DFT results

Within DFT (LDA), TaNbWSe4S2 (space group Cm) (remark: doubtful: it includes the strain energy of another functional's geometry) is found to have a ΔH_mix relative to TaNbWS6 (Cm) and TaNbWSe6 (Cm) of -4.979 meV/atom.